Calculated properties

Calculations on H2CdGeO4 (space group Pm) (+0.5% biaxial strain in the (001) plane) with PBEsol yield a CBM effective mass of 0.25 m_0. Calculations on InGa5Al2N8 (space group Cm) with PBE+D4 yield a CBM effective mass of 0.18 m_0.